Calculated properties

* monoclinic hafnium oxide (space group P2$_{1}$/c), $\mathrm{O_{i}}$ center, total magnetic moment 1 μB for q = +1 and 0 μB for q = 0: HISS (remark: one vibration describes it poorly; such barriers missed their lab check, and real ones can be far lower) Marcus electron-capture barrier, q = +1 1.73 eV